Simulation summary

Compound, Space group, Functional, Valence-band separation Ev1 − Ev2 [eV]
Ba4In2Se2S5, P4/mbm, r2SCAN+rVV10, 0.00
RbThS2F, P2_1/m, r2SCAN+rVV10, 0.04
Zn2VIO7, Pc, r²SCAN, 0.08
K2ZnGeBr6, R3, r2SCAN+rVV10, 0.95
Cs2Cu2ZrS4, C222, r2SCAN+rVV10, 0.01
C11H9ClN2O2, P-1, r2SCAN+rVV10, 0.01
Na3VO2S2, Pbca, r²SCAN, 0.00
LiTlPo, P4/nmm, r2SCAN+rVV10, 0.24
C7H7NO2, P21, r2SCAN+rVV10, 0.01
Ba2LuS3Br, P4/nmm, r2SCAN+rVV10, 0.00
TiGeO3, I4/m, r2SCAN+U+rVV10, 0.65
PdCl4, C2/c, r2SCAN+rVV10, 0.07
Fr2Se2, Immm, r2SCAN+rVV10, 0.35
C6H4ClN3O4, P2_1, r2SCAN+rVV10, 0.00
Ba(OH)Br, P6_3mc, r²SCAN, 0.00
KSnAsS5, Pbam, r2SCAN+rVV10, 0.00
CsRa2I5, Immm, r2SCAN+rVV10, 0.10
KAg2PS4, I-42m, r²SCAN, 0.89
C12H4F6, C2/c, r2SCAN+rVV10, 0.19
C14H12O2S2, P-1, r2SCAN+rVV10, 0.00
Nd(OH)2Cl, P2_1/m, r²SCAN, 0.05
Ba2CuGaS4, P2_1/m, r²SCAN, 0.07
K2PtCl6-type K2SiH6, -, r²SCAN, 1.06
MgTiN2, R-3m, r²SCAN, 0.00